DFT results

MACE-MPA-0 (machine-learned potential) predicts that RbKSeS [P3m1, no. 156] has an energy of formation of -0.93 eV/atom. r2SCAN gives the cesium rubidium cerium chloride CsRb2CeCl6 [R3, no. 146] an energy of formation of -2.44 eV/atom.